Simulation summary

[r2SCAN+rVV10] Pnnm OsP2(010) on P41212 SiO2(101): shortest distance across the interface = 2.12 Å, interfacial dipole shift = -2.10 eV
[r2SCAN+rVV10] orthorhombic NiGe(101)/tetragonal MnO2(110): shortest distance across the interface = 1.81 Å, interfacial dipole shift = -2.44 eV